DFT results

Within r²SCAN+rVV10, a rhombohedral Bi3S6Sc(11-20) slab in R-3, No. 148 (Bi termination above S, from the bulk band edges) is found to have an electron affinity of 3.67 eV.